Calculations on MnCo3Ga12 [Amm2] with r²SCAN yield a formation enthalpy of -0.17 eV atom⁻¹.
With r²SCAN, we obtain for tetragonal Mn2Co4SiP [P4/mmm] a formation enthalpy of -0.43 eV atom⁻¹.
With PBEsol+DMFT at 600 K with a fixed double counting, we obtain for orthorhombic TcMn2B [Cmcm] (double counting: fixed, bands: pbesol, kelvin: 600) a smaller of the magnetic-ion shares of the valence and conduction band edge states in DMFT, taken as 0 when no gap exists or a wide band sets it of 0.00 %.
With r²SCAN, we obtain for BaZnSnSe4 [I-4] a magnetization M of 0.00 Bohr magnetons per atom.
Calculations on triclinic Fe17Ti6O32 [P1] with r²SCAN+U yield a cell volume per atom of 11.3 Å^3/atom.
Calculations on tetragonal Zn2Ti3O8 [P-4] with r²SCAN yield an electronic contribution to the dielectric constant from r2SCAN of 3.65.
With HSE, we obtain for BaCaRe2O6 [P42/nmc] a largest site-resolved magnetic moment of 1.32 Bohr magnetons, a μ_0M_s of 0.00 T and a magnetic energy difference ΔE = E_other − E_FM (lowest-energy other order) of -407 meV per magnetic atom.
With GGA-PBEsol, we obtain for orthorhombic CrNiSi [Pnma] a modulus of rigidity (G) of 95 GPa and a Young's modulus E of 243 GPa.
Calculations on rhombohedral Ho8Ir24B5 [R-3m] with r²SCAN yield a modulus of rigidity (G) of 126.9 GPa and a Young's modulus E of 325 GPa.
Calculations on monoclinic Y3WN5 [C2/m] with r²SCAN yield a cell volume per atom of 14.5 Å^3/atom.
Calculations on Bi2ZnTiO6 [P3] with r²SCAN+D4 yield a mass density of 7.24 g/cc and an E_compound − E_competing phases of 136 meV/atom.
Calculations on tetragonal NaMn6O8(PO4) [I4_1/acd] with r²SCAN+U yield a modulus of rigidity (G) of 86 GPa and a Young's modulus E of 221 GPa.
With r²SCAN, we obtain for monoclinic Ba2CaMnSe4 [P2_1/m] a cell volume per atom of 29.9 Å^3/atom.
With r²SCAN, we obtain for orthorhombic Y2Ge [Pnma] a largest site-resolved magnetic moment of 0.41 Bohr magnetons, a μ_0M_s of 0.28 T, a magnitude of the spin polarisation of the Fermi-level density of states of 8 % and a magnetic energy difference ΔE = E_other − E_FM (lowest-energy other order) of 20 meV per magnetic atom.
Calculations on Mn2Sn2O5 [Cmcm] with r²SCAN+U+rVV10 yield a largest site-resolved magnetic moment of 4.19 Bohr magnetons, a μ_0M_s of 0.00 T and a magnetic energy difference ΔE = E_other − E_FM (lowest-energy other order) of -58 meV per magnetic atom.
In experiments on P2S5 (P2S5, P-1), the density is 2.09 g/cm³. With rVV10, we obtain for monoclinic P2S5 [C2] a mass density of 2.27 g/cc and an E_compound − E_competing phases of 30 meV/atom.